Calculated properties

r2SCAN+rVV10 with HSE06 band edges predicts that a Te-on-W antisite defect in 2H-tungsten(IV) telluride (growth conditions giving the lowest defect formation energy) has a formation energy with Fermi level in mid gap of 3.21 eV.
r2SCAN+rVV10 gives a random alloy of Ge(Se1−xSx)2 (x = 0.375) (space group Fdd2) a mixing energy of 3.1 meV/atom, an interaction parameter of 0.020 eV per shared site, a density of 3.90 g/cm³ and a volume above Vegard's law of 0.2 %.
r2SCAN+rVV10 gives Ta3SeI7 (space group P63mc) an exfoliation energy of 19.4 meV/Å², an exfoliation energy of 88 meV/atom, a layer step in vacuum level of 0.91 eV and a layer thickness between outermost nuclei of 3.75 Å.
r2SCAN with HSE06 band edges gives Si on Sb's site in AlSnSbO6 (space group P-31c) (remark: further charges may be stable) a zero phonon line (electron capture at charge 0) of 1.88 eV, a relaxation energy (electron capture at charge 0) of 1.28 eV, a mean phonon energy (electron capture at charge 0) of 67 meV, a lower bound on the Huang Rhys factor (electron capture at charge 0) of 19.1 and a classical barrier to nonradiative capture (electron capture at charge 0) of 0.07 eV.
r2SCAN with HSE06 band edges predicts that H in an interstitial position in magnesium selenate (space group Pnma) has a zero phonon line (hole capture at charge 0) of 3.28 eV, a relaxation energy (hole capture at charge 0) of 2.14 eV, a mean phonon energy (hole capture at charge 0) of 41 meV, a lower bound on the Huang Rhys factor (hole capture at charge 0) of 51.7, a classical barrier to nonradiative capture (hole capture at charge 0) of 0.15 eV and an emission peak if radiative (hole capture at charge 0) of 1.14 eV.
r²SCAN predicts that the Ag3In(PO4)2(110) surface (space group C2/m) (top layer AgO (out of AgPO), then P (out of AgPO) and 2 O, from the bulk band edges) has an ionization energy of 6.57 eV.
r2SCAN with HSE06 band edges predicts that Nd replacing La in La3CuGeS7 (space group P63) (growth conditions giving the lowest defect formation energy) (remark: further charges may be stable) has a formation energy with Fermi level in mid gap of 0.02 eV.
r2SCAN with HSE06 band edges predicts that In replacing Sn in Ga4SnO7 (space group Pmn21) has a unpaired electrons (charge +1) of 0.00, a unpaired electrons (charge 0) of 1 and a unpaired electrons (charge -1) of 0.00.